DFT results

When Tc4Ti6Sr15O35 (Immm) is calculated with r2SCAN, the density is 5.40 g/cm³, the energy above competing phases is 0 meV/atom and the cohesive energy is 6.05 eV/atom.